First-principles data

zirconium disulphide (ZrS2) [P63mc, hexagonal], -3% biaxial strain in the (0001) plane by rev-vdW-DF2 -> E(ε) − E(0) 21.20 meV/atom, average in-plane stress (tensile positive) -5.199 GPa
tetragonal zircon bismuth vanadium tetraoxide, +4.5% uniaxial strain along [001] by revTPSS -> E(ε) − E(0) 17.16 meV/atom, stress along the uniaxial loading direction (positive for tension) 8.106 GPa
AgGaGeSe4 [I-4], +2.4% uniaxial strain along [100] by vdW-DF-C09 -> E(ε) − E(0) 1.245 meV/atom, stress along the uniaxial loading direction (positive for tension) 0.698 GPa
platinum (Pt) [Fm-3m, cubic], +2% uniaxial strain along [001] by PET-OMat-S (machine-learned potential) -> E(ε) − E(0) 1.751 meV/atom, stress along the uniaxial loading direction (positive for tension) 1.820 GPa
ordered In0.2Ga0.8P0.4As0.6 [R3m, rhombohedral], -2.4% biaxial strain in the (0001) plane by r²SCAN+rVV10+SOC -> E(ε) − E(0) 14.68 meV/atom, average in-plane stress (tensile positive) -4.506 GPa
half-Heusler RhScTe, +2.25% biaxial strain in the (001) plane, other dimensions held by PET-MAD-S 1.6+D3(BJ) (machine-learned potential) -> E(ε) − E(0) 16.46 meV/atom, average in-plane stress (tensile positive) 5.473 GPa
copper(I) tetracyanoborate (CuBC4N4) [P-43m, cubic], -3% uniaxial strain along [001] by r²SCAN+D4 -> E(ε) − E(0) 0.500 meV/atom, stress along the uniaxial loading direction (positive for tension) -0.332 GPa
2H-carborundum [P63mc, hexagonal], +2.4% uniaxial strain along [1-100] by r²SCAN -> E(ε) − E(0) 9.189 meV/atom, stress along the uniaxial loading direction (positive for tension) 11.87 GPa
ZrNi4Ag [F-43m], +1.2% biaxial strain in the (001) plane by EAM (force field) -> E(ε) − E(0) 2.370 meV/atom, average in-plane stress (tensile positive) 2.348 GPa
Mg2GeO4 [Imma], +2% uniaxial strain along [001] by PET-OMat-S (machine-learned potential) -> E(ε) − E(0) 2.193 meV/atom, stress along the uniaxial loading direction (positive for tension) 3.254 GPa
ordered AlAs0.25Sb0.75 [P-4m2, tetragonal], +2% uniaxial strain along [100], other dimensions held by r²SCAN -> E(ε) − E(0) 3.792 meV/atom, stress along the uniaxial loading direction (positive for tension) 2.151 GPa
GaInO3 II, -0.75% uniaxial strain along [11-20] by PET-OMat-S (machine-learned potential) -> E(ε) − E(0) 0.342 meV/atom, stress along the uniaxial loading direction (positive for tension) -1.271 GPa
Ag2HfLiNaS4 [P-42m, tetragonal], -1% biaxial strain in the (001) plane by PET-OMat-S (machine-learned potential) -> E(ε) − E(0) 1.069 meV/atom, average in-plane stress (tensile positive) -0.700 GPa
molybdenum diarsenide (MoAs2) [C2/m, monoclinic], +0.8% biaxial strain in the (001) plane by PET-MAD-S 1.6 (machine-learned potential) -> E(ε) − E(0) 1.769 meV/atom, average in-plane stress (tensile positive) 1.971 GPa
CuLaS2 [P3m1, trigonal], +1.5% shear strain between [0001] and [1-100] by GGA-PBEsol -> E(ε) − E(0) 0.326 meV/atom, shear stress 0.323 GPa
BiNa2Te4Y [P2/m, monoclinic], +2% biaxial strain in the (100) plane by GGA-PBEsol -> E(ε) − E(0) 3.689 meV/atom, average in-plane stress (tensile positive) 0.915 GPa
cinnabar (mercury(II) sulfide) [P3221, trigonal], +0.75% shear strain between [0001] and [1-100] by rVV10 -> E(ε) − E(0) 0.078 meV/atom, shear stress 0.134 GPa
CaPt2Y [P4/mmm, tetragonal], +1.5% uniaxial strain along [001] by PET-OMat-S (machine-learned potential) -> E(ε) − E(0) 1.073 meV/atom, stress along the uniaxial loading direction (positive for tension) 1.080 GPa
CdZn4Se2Te3 [R3m], -1% uniaxial strain along [1-100] by Stillinger-Weber (force field) -> E(ε) − E(0) 0.603 meV/atom, stress along the uniaxial loading direction (positive for tension) -0.729 GPa
t-zirconium(IV) oxide, -2% biaxial strain in the (100) plane by rigid-ion Morse (force field) (remark: doubtful) -> E(ε) − E(0) 16.19 meV/atom, average in-plane stress (tensile positive) -12.24 GPa
TiAu4 [I4/m], +0.75% uniaxial strain along [100] by MACE-MPA-0 (machine-learned potential) -> E(ε) − E(0) 0.239 meV/atom, stress along the uniaxial loading direction (positive for tension) 0.588 GPa
2H-gold, -0.5% uniaxial strain along [11-20] by SevenNet-0 (machine-learned potential) -> E(ε) − E(0) 0.046 meV/atom, stress along the uniaxial loading direction (positive for tension) -0.163 GPa
Au4Si [I-42m], -4.5% uniaxial strain along [110] by HSE (remark: doubtful) -> E(ε) − E(0) 5.593 meV/atom
ordered Ba0.25Ca0.75Ge2 [R32, rhombohedral], -3% uniaxial strain along [0001] by DFT-LDA -> E(ε) − E(0) 5.887 meV/atom, stress along the uniaxial loading direction (positive for tension) -2.688 GPa
chalcopyrite silver indium disulfide, +4.5% shear strain between [100] and [001] by optB88-vdW -> E(ε) − E(0) 2.886 meV/atom, shear stress 0.812 GPa
NaCl-type indium(II) selenide, +2.25% biaxial strain in the (001) plane by optB88-vdW (remark: doubtful: the k-mesh, or the interpolation on it, may be too coarse) -> E(ε) − E(0) 5.569 meV/atom, average in-plane stress (tensile positive) 1.237 GPa
AlBGaP3 [P3m1, trigonal], +0.75% biaxial strain in the (0001) plane by rSCAN -> E(ε) − E(0) 1.236 meV/atom, average in-plane stress (tensile positive) 1.569 GPa
AgSc2AsSe2 [I-4m2], +3% uniaxial strain along [100] by optB86b-vdW -> E(ε) − E(0) 1.523 meV/atom, stress along the uniaxial loading direction (positive for tension) 0.555 GPa
ordered Cd0.25Zn0.75S [Amm2, orthorhombic], +0.8% biaxial strain in the (001) plane by r²SCAN -> E(ε) − E(0) 0.651 meV/atom, average in-plane stress (tensile positive) 0.616 GPa
LiNbO3-type zinc metagermanate, +3.6% shear strain between [1-100] and [11-20] by r²SCAN -> E(ε) − E(0) 4.729 meV/atom, shear stress 4.431 GPa
N3WY [Pm, monoclinic], +2.4% biaxial strain in the (001) plane, other dimensions held by GGA-PBEsol -> E(ε) − E(0) 15.98 meV/atom, average in-plane stress (tensile positive) 6.805 GPa
Ba2AlNbO6 [Fm-3m], +1% uniaxial strain along [111] by r²SCAN -> E(ε) − E(0) 1.272 meV/atom, stress along the uniaxial loading direction (positive for tension) 3.195 GPa